Calculated properties

At the optB88-vdW//rev-vdW-DF2 level, the net reaction MoO<sub>2</sub>Cl<sub>2</sub>(gas) + 3 CH<sub>3</sub>CH<sub>2</sub>OH(gas) → Mo(solid) + 3 CH<sub>3</sub>CHO(gas) + 2 HCl(gas) + 2 H<sub>2</sub>O(gas) (remark: this method missed its lab check, putting depositions too far uphill) shows an electronic contribution to the reaction energy of 3.36 eV, a reaction free energy ΔG(T = 200 °C, p<sub>i</sub> = 1 bar for each gas) of 0.85 eV, a reaction free energy ΔG(T = 300 °C, p<sub>i</sub> = 1 bar for each gas) of 0.42 eV and a reaction free energy ΔG(T = 400 °C, p<sub>i</sub> = 1 bar for each gas) of -0.02 eV.